the monocation [In(C₂H₆O₇P₂)(H₂O)₄]⁺ in water solution (octahedral, singlet, ligand bound by 2 phosphoryl O, protonated at alcohol O and phosphoryl O ×2; ligand, in any protonation state: 1-hydroxyethane-1,1-diphosphonate) was studied in B3LYP-D4/C-PCM with no outer waters, where its O–H bond length of the H with the most positive partial charge equals 0.974 Å, its ZPVE equals 545.2 kJ/mol and its ligancy of In equals 6.